Simulation summary

1. Hg₃Zn₂Te₅ (R3m, #160), (11-20) slab, 9.0 Å thick film: DFT (PBEsol) IP 5.03 eV
2. Ti₂Nb₈Ge₃Si₃ (P1, #1), neutral Ti_Si center (site 1 of 2), vs. pure elements, 32 atoms/cell: PET-OMat-S (machine-learned potential) E_f 2.58 eV
3. beta-FeSO₄, neutral Liᵢ center, periodic cell with 48 atoms: r2SCAN meta-GGA largest host-atom relaxation distance 0.184 Å
4. Nb₅Cr (Cmmm, #65), Zr_Nb center (site 2 of 3), 10% Zr-doped: r2SCAN meta-GGA unit-cell parameter a 4.771 Å, unit cell dimension b 13.38 Å, lattice parameter c 3.251 Å, average bond length at the dopant site (14 nearest neighbors) 3.050 Å, change in average atomic volume 2.010 %